Al2SrGe2 (#164) by r2SCAN → ε″ (interband, 0.5 eV) 0.57, ε″ (interband, 0.75 eV) 0.28, ε″ (interband, 1 eV) 0.68, ε″ (interband, 1.25 eV) 0.85, ε″ (interband, 1.5 eV) 4.6, ε″ (interband, 2 eV) 9.8
IrSbSe (#29) by HSE06 → computed smallest direct band-gap energy Eg,dir 1.98 eV, computed band gap with SOC 1.55 eV, computed minimum direct band gap with spin-orbit coupling 1.94 eV